{"formula": "adsorbed TiH(CH₃)Cl₂ on Al-terminated Al₃Ti(110)", "xc": "RPBE//rev-vdW-DF2", "remark": "the same calculation in rev-vdW-DF2 missed its lab check", "formation energy (against Ti(s), CH4(g), HCl(g) and H2(g)) [eV]": -2.78}
{"formula": "Co(CH₃N(CH₃)CH₂CHN(CH₃)CH₃)Cl₂ on Al/Co-terminated CoAl(110)", "xc": "RPBE//rev-vdW-DF2", "remark": "the same calculation in rev-vdW-DF2 missed its lab check; some starts fell apart, so it may be short-lived", "formation energy (against Co(s), CH4(g), NH3(g), HCl(g) and H2(g)) [eV]": 6.87}
{"formula": "O interstitial in 1:2:1 (In:Ga:Zn) amorphous In-Ga-Zn oxide", "case": "at a site where it rests at charge 0 as a peroxide ion, with O bonded to Zn at 2.04 Å, Zn at 2.04 Å, Zn at 2.05 Å, and O bonded to Ga at 2.01 Å, In at 2.20 Å, Fermi level at the conduction band minimum, against ½O2", "xc": "HSE06", "remark": "a learned potential made the glass; not checked against measurements, and a related check on crystals missed; one site in one model", "formation energy (charge 0) [eV]": 0.79}
{"formula": "Cp adsorbed on Ru(10-15)", "xc": "rev-vdW-DF2", "remark": "this method missed its lab check", "formation energy (against CH4(g) and H2(g)) [eV]": 3.30}
{"formula": "N on O's site in amorphous In-Ga-Zn oxide (In:Ga:Zn = 3:2:1)", "case": "at an O site originally bonded to Ga at 1.82 Å, Zn at 1.88 Å, In at 2.14 Å, Fermi level at the conduction band minimum, against ½N2 and ½O2", "xc": "HISS", "remark": "a learned potential made the glass; not checked against measurements, and a related check on crystals missed; one site in one model", "formation energy (charge +1) [eV]": 4.94, "formation energy (charge -1) [eV]": 4.41}
{"formula": "an O vacancy near the interface of amorphous HfO2 on amorphous In3GaZn2O8", "case": "4.4 Å into the amorphous HfO2 from interface 1, at a site bonded to 3 Hf, Fermi level at the VBM of amorphous In3GaZn2O8, against O2 molecules", "xc": "r²SCAN", "remark": "one site in one model; the defect moves or rebonds away from this site; not converged with the cell's size; a lower structure may be missing; not checked against measurements", "formation energy (charge +2) [eV]": 0.14}
{"formula": "NH2 adsorbed on Mo(110) precovered with 12.5 CO per nm²", "case": "1.12 nm² cell", "xc": "RPBE//rev-vdW-DF2", "remark": "the same calculation in rev-vdW-DF2 missed its lab check on clean surfaces", "formation energy (against NH3(g) and H2(g)) [eV]": 0.62, "change in adsorption energy from the clean surface (positive if weaker) [eV]": 1.36}
{"formula": "O₂ as a molecular interstitial in a low-density model of amorphous InGaZnO₄ at 5.53 g/cm³", "case": "at a site beside a void where it rests at charge 0 as a triplet O2 molecule, with O bonded to no metal, and O bonded to no metal, Fermi level at the conduction band minimum, against O2 gas", "xc": "r²SCAN", "remark": "a learned potential made the glass; not checked against measurements, and a related check on crystals missed; without dispersion; one site in one model", "formation energy (charge 0) [eV]": -0.13, "formation energy (charge -1) [eV]": 0.05, "formation energy (charge -2) [eV]": -0.05}
{"formula": "SiH₂F on Ir(211)", "xc": "rev-vdW-DF2", "remark": "this method missed its lab check; a pose with a barely broken bond is lower; some starts fell apart, so it may be short-lived", "formation energy (against HF(g), SiH4(g) and H2(g)) [eV]": -2.52}
{"formula": "H/MoSi₂(112) (tetragonal, Si termination, F precoverage 16.9 nm⁻²)", "case": "1.24 nm² cell", "xc": "optB88-vdW//rev-vdW-DF2", "remark": "the same calculation in rev-vdW-DF2 missed its lab check on clean surfaces; the surface itself rearranges; may include a further rebuilding of the surface", "formation energy (against H2(g)) [eV]": 0.01, "change in adsorption energy from the clean surface (positive if weaker) [eV]": 0.54}
{"formula": "Co(CH3C(O)CHC(CH2)O)(acac) adsorbed on Co/Si-terminated CoSi(100)", "case": "acac: acetylacetonate", "xc": "optB88-vdW//rev-vdW-DF2", "remark": "the same calculation in rev-vdW-DF2 missed its lab check", "formation energy (against Co(s), CH4(g), H2O(g) and H2(g)) [eV]": 8.49}
{"formula": "cyclo[CCCHCHCHCH] adsorbed on WSi₂(112), tetragonal polymorph, Si-terminated", "xc": "RPBE//rev-vdW-DF2", "remark": "the same calculation in rev-vdW-DF2 missed its lab check", "formation energy (against CH4(g) and H2(g)) [eV]": 7.74}
{"formula": "P(CH3)2 adsorbed on Al-terminated θ-CuAl2(001)", "xc": "rev-vdW-DF2", "remark": "this method missed its lab check", "formation energy (against CH4(g), PH3(g) and H2(g)) [eV]": -0.22}
{"formula": "nitrogen substituting for oxygen in amorphous indium gallium zinc oxide (In:Ga:Zn = 2:1:1)", "case": "at an O site originally bonded to Zn at 1.91 Å, Zn at 1.95 Å, In at 2.18 Å, In at 2.28 Å, Fermi level at the conduction band minimum, against ½N2 and ½O2", "xc": "HISS", "remark": "a learned potential made the glass; not checked against measurements, and a related check on crystals missed; one site in one model", "formation energy (charge +1) [eV]": 6.31, "formation energy (charge -1) [eV]": 3.95}
{"formula": "Co/Si-terminated CoSi₂(110) with adsorbed CH₃N", "xc": "RPBE//rev-vdW-DF2", "remark": "the same calculation in rev-vdW-DF2 missed its lab check", "formation energy (against CH4(g), NH3(g) and H2(g)) [eV]": 0.78}
{"formula": "TiCp adsorbed on Si/Ti-terminated C54-TiSi2(131) (axes a < b < c)", "xc": "rev-vdW-DF2", "remark": "this method missed its lab check", "formation energy (against Ti(s), CH4(g) and H2(g)) [eV]": 3.44}